Calculated properties

Calculations on a Ga atom (bonded to 4 O; 3.69 Å from the defect) at an O vacancy (charge +2; the missing O was bonded to 1 Ga and 2 Zn; nearest metals Ga at 2.5 Å, Zn at 2.8 Å, Zn at 2.9 Å, In at 3.0 Å and Ga at 3.7 Å) in amorphous InGaZnO4 of low density (4.75 g/cm³) with r2SCAN (remark: not checked against measurements; a learned potential made the glass; without the cell's charged background, about 0.2 eV higher per unit of positive charge; with the core hole its sign may differ) yield a Ga 1s BE shift (initial state only) vs. mean Ga BE of the defect-free film of 1.01 eV and a Ga 1s BE shift (initial state only, same atom, defective minus pristine) of 0.34 eV.